* VTe2, ultrathin sheet: r²SCAN work function 5.0 eV